DFT results

r²SCAN run on tetragonal InNi2La2 (P4/mbm) finished: volume per atom = 23 Å^3/atom
r²SCAN run on orthorhombic SrNa2Cl4 (Cmcm) finished: volume per atom = 25 Å^3/atom